Task: estimate the RPBE on rescaled r2SCAN geometries result for a freestanding 0.22-nm-thick (110)-oriented thin film of Os-Al compound Os2Al3 in I4/mmm (1 atomic layer).
Answer: density of states at the Fermi level 0.729 states/(eV atom)

Q: What does r2SCAN on r2SCAN+rVV10 geometries give for a Mo atom (bonded to 2 O and 2 Cl, and to 2 O of the surface) of intact adsorbed MoO2Cl2 on amorphous Ta2O5 with 4.7 OH per nm² (coverage 0.79 per nm²) (remark: one small patch, and a learned potential made the glass; the surface is metastable, as it has a lower form)?
A: The Bader effective charge of molybdenum in the ground state is 2.61 e.

Task: estimate the r²SCAN result for the vacancy-Te pair (V_{Ga}–Te_{As}) in zinc-blende gallium arsenide in F-43m (net spin 2 μB at charge 0 and 1 μB at charge -1) (remark: depends on the cell's size; this method missed its lab check).
Answer: charge-state transition level (−/0) referenced to the VBM 0.20 eV and charge-state transition level (−/0) under the CBM 0.76 eV

Task: estimate the PBE0-D3(BJ) on r2SCAN+rVV10 geometries result for one NO molecule in a-SiC:H (42 at.% H, Si40C44H60) (at one cell's bottleneck, centred 1.84 Å from the nearest atom of the undisturbed glass, closest contact N to H 1.84 Å) (remark: not checked against measurements; the glass is a bond-switching model; the search can miss sites where the gas takes an electron or reacts; for the intact gas, which may also react with the glass).
Answer: Ea for permeation (highest transition state on the easiest route through the glass vs. the free gas) 1.40 eV and energy barrier for diffusion along the easiest path through the glass (highest point minus lowest-energy site) 1.71 eV

Task: estimate the RPBE result for Rh_1 on Os(0001) (remark: the same calculation in r2SCAN+rVV10 missed its lab check on metal adatoms).
Answer: E_ads (vs. isolated atom, negative = bound) -4.806 eV

Task: estimate the r²SCAN result for Ru_Co at the Si-terminated CoSi2(111)/N-terminated WC-type TaN(0001) coincidence interface (one solute atom per 0.86 nm², matched at 7:12 surface cells, rotated by 10.9°, TaN strained by -2.2% and -2.2%) (remark: not checked against measurements; an idealized interface, with no sites tried inside the TaN; a lower structure may exist; the clean interface may be only metastable; the conductor would break within itself first; the fracture surfaces are metastable).
Answer: energy of segregation to the TaN free surface created by fracture, from a substitutional site in bulk CoSi2 (negative if exothermic) 1.63 eV

Task: estimate the r2SCAN+rVV10 with HSE06 band edges result for Mn on Pb's site in rock-salt PbSe in Fm-3m (in the growth that favours it most, with chemical potentials relative to the elements of -0.66 eV for Mn and 0 eV for Pb) (remark: not checked against measurements).
Answer: E_f(q = 0, EF = E_VBM) 0.49 eV and formation energy for EF in the middle of the band gap 0.49 eV

Task: estimate the HSE06 on r2SCAN+rVV10 geometries result for La,Sc-codoped t-ZrO2 (P42/nmc) with 3.12% La and 3.12% Sc on the cation sublattice and 1.56% of O sites vacant for charge compensation (stress-free, one quasi-random Zr30LaScO63 cell) (remark: the same calculation in r2SCAN+rVV10 missed its lab check).
Answer: total energy relative to the ferroelectric orthorhombic phase (Pca21) 9.2 meV per formula unit

Task: estimate the r²SCAN result for an H atom (neighbours In at 1.98 Å (which has 5 O), In at 2.13 Å (4 O), In at 2.40 Å (4 O); nearest O at 2.59 and 2.71 Å) at an O vacancy holding one H (charge +1; as H on metal; the missing O was bonded to 3 In; nearest metals In at 2.0 Å, In at 2.1 Å, In at 2.4 Å, Ga at 3.1 Å and Zn at 3.3 Å) in amorphous In-Ga-Zn-O (In:Ga:Zn = 2:3:1) (remark: such values missed their lab check, which had only other elements; a learned potential made the glass).
Answer: ²H NMR quadrupolar coupling parameter C_Q -0.025 MHz and EFG asymmetry parameter η 0.37

Q: What does LAK on r2SCAN geometries give for ZnTe (F-43m) with 6.25% of the Te atoms replaced by As (1.1×10²¹ cm⁻³) (periodic array of neutral dopants, at the undoped r2SCAN+rVV10 lattice, no spin-orbit coupling) (remark: the same calculation in HSE06 missed its lab check)?
A: The Burstein–Moss shift of the undoped host at the same hole concentration in the rigid-band approximation is 0.454 eV, the conductivity effective mass of the undoped host with the same number of holes in the rigid-band model is 0.548 m₀ and the unscreened ħω_p (undoped host, rigid bands, same hole concentration) is 1.67 eV.

Task: estimate the PBE0-D3(BJ)/SMD//B3LYP-D4 result for the aqueous oxidation of the Al-As bond of Al(OH)2(H2O)-AsH2 (a cluster model of AlAs) by Br2 (3 further explicit waters, etchant at 1 mol/L, an alternative to the lowest path found, multistep oxidation) (remark: this method missed its lab check; rough, as a constrained structure stands in for a saddle; the metal has fewer neighbors than in many solids, so may react far more easily than its film; the metal may hold too few waters; ωB97M-V's barriers on metals are below measured ones).
Answer: free energy of activation ΔG_act (25 °C, max. rise from reactants or any prior minimum) 4.8 kJ mol⁻¹

Q: What does PBEsol + Landauer transport give for the bcc W Σ5 (310)[001] symmetrical tilt grain boundary containing P (interstitial, 6.3 solute atoms per nm²) (remark: the same calculation in r2SCAN missed its lab check on pure metals' clean boundaries; the solute changed the boundary's structure; may not be converged)?
A: The excess specific resistance relative to the clean boundary is 0.41 fΩ m², the resistance-area product is 1.44 fΩ m², the mean electron reflectivity is 57.7 % and the Landauer–Büttiker conductance per unit area is 0.4017 ×10¹⁵ S/m².

Q: What does rev-vdW-DF2 give for the reaction Ir(MeCp)(cod)* → Ir(cod)* + (MeCp)* on Ir(211) precovered with 5.5 H per nm² (1.82 nm² cell, cod: 1,5-cyclooctadiene) (remark: this method missed its lab check on clean surfaces' barriers; any barrier to entering the layer is left out)?
A: The transition-state level on the energy profile, with the gas-phase reactant as zero is -3.09 eV.

Q: What does LAK on r2SCAN geometries give for an O atom (bonded to 1 In and 3 Zn; 3.32 Å from the defect) at interstitial H (charge +1; as a hydroxyl; nearest metals Zn at 2.3 Å, In at 2.5 Å, In at 2.6 Å, In at 2.8 Å and In at 2.9 Å) in a-InZnO (In:Zn = 1:2) (remark: such values missed their lab check; a learned potential made the glass)?
A: The ¹⁷O quadrupolar coupling constant C_Q is -2.01 MHz.

Q: What does r2SCAN-D4/SMD//B3LYP-D4 with 12 explicit outer waters give for the aqueous-phase displacement of H2O from the [InBr(H2O)5]²⁺ ion by Br⁻ to form [InBr2(H2O)4]⁺ (remark: the same calculation in ωB97M-V/SMD missed its lab check; the method's mean absolute error on like measurements is 2.9 log units)?
A: The log10 of the complex formation constant at 25 °C is 1.4.

Q: What does HSE06//r2SCAN+rVV10 give for the removal of one surface atom as AlCl3(g) on AlN(10-10), with one NH2 on each top Al and one H on each top N, after adsorbing 8.6 HCl per nm² (0.93 nm² cell) (remark: not checked against measurements; a rebuilt layer, which a real surface needn't reach; an upper bound)?
A: The energy required for removal at the least strongly held site found, any ligands being taken from the surface is 2.87 eV.

Q: What does r²SCAN give for Zn segregant at the Ta-terminated Ir(111)/WC-type TaN(0001) coincidence interface (most stable site, one solute atom per 1.02 nm², matched at 16:13 surface cells, rotated by 13.9°, TaN strained by 2.7% and 2.7%) (remark: an idealized interface, with no sites tried inside the TaN)?
A: The closest Zn-Ir separation at the solute atom is 2.67 Å, the q_Bader of the Zn solute is 0.67 e and the Zn solute Voronoi volume is 14.7 Å^3.

Task: estimate the rev-vdW-DF2 with HSE06 band edges result for a Cr substitutional on Ge (Cr_{Ge}) in ordered GeSe0.75S0.25 in P-1 (an ordered alloy, on the 2i site with 1 S + 2 Se neighbours at a mean 2.53 Å, with the pure elements as reservoirs) (remark: not checked against measurements).
Answer: formation energy for EF in the middle of the band gap 0.56 eV and thermodynamically stable charge state at EF = E_VBM + Eg/2 0.00 e

Task: estimate the r²SCAN result for platinum dialuminide (PtAl2) in Fm-3m (fluorite-type structure, in compression along [100], other stresses relaxed).
Answer: true stress in compression at 0.8% strain 0.82 GPa, true stress in compression at 2% strain 2.13 GPa, true stress in compression at 4% strain 4.55 GPa, true stress in compression at 6% strain 7.63 GPa, true stress in compression at 8% strain 11.3 GPa and true stress in compression at 10% strain 15.1 GPa

Task: estimate the r2SCAN with spin–orbit coupling + Boltzmann transport with a constant mean free path result for CaCuSn in Imm2 (r2SCAN structure, axes a < c < b) (remark: not checked against measurements).
Answer: transverse orbital magnetoresistance Δρ/ρ at Bλ = 100 T nm (averaged over three axes) 2.9 %, transverse orbital magnetoresistance Δρ/ρ at Bλ = 1000 T nm (averaged over three axes) 89 %, three-axis-averaged longitudinal orbital magnetoresistance at Bλ = 100 T·nm 1.2 % and three-axis-averaged longitudinal orbital magnetoresistance at Bλ = 1000 T·nm 26 %

Q: What does PBEsol give for (Sr, Zr) co-substituted perovskite BaTiO3 (2 Sr on Ba sites and 2 Zr on Ti sites per 8 formula units) (one quasi-random cell, stress-free, space group Cm, pseudocubic axes a ≤ b ≤ c, single domain at 0 K and fixed strain) (remark: the same calculation in r2SCAN+rVV10 missed its lab check; the cell is polar, so this may be a frozen ferroelectric's response)?
A: The smallest principal component of the static permittivity tensor is 30.2, the second-largest principal static dielectric constant is 60.6 and the static relative permittivity εr (maximum principal value) is 60.7.

Task: estimate the HSE06 result for interstitial O2 in amorphous In-Ga-O (In:Ga = 1:5) (at a site beside a void where it rests at charge 0 as a triplet O2 molecule, with O bonded to In at 2.55 Å, and O bonded to no metal, Fermi level at the conduction band minimum, against O2 gas) (remark: a learned potential made the glass; not checked against measurements, and a related check on crystals missed; without dispersion; one site in one model).
Answer: E_form, charge state -1 0.34 eV and E_form, charge state -2 -0.40 eV

Task: estimate the ωB97M-V//ωB97X-D3(BJ) result for the gas-phase dissociative electron attachment e⁻ + YCp2H → YCpH⁻ + Cp (remark: not checked against measurements).
Answer: thermochemical onset at 0 K 4.07 eV

Task: estimate the r²SCAN result for Y diffusion via vacancies in tantalum nitride (TaN) in P-6m2 (on Ta's site, paired with a vacancy of Ta) (remark: not checked against measurements; activation energies built on it missed their lab check).
Answer: Em in the (001) plane 3.91 eV, upper-bound activation energy for migration in three dimensions 4.19 eV and highest saddle-point energy for solute jumps, relative to the most stable solute–vacancy pair 1.73 eV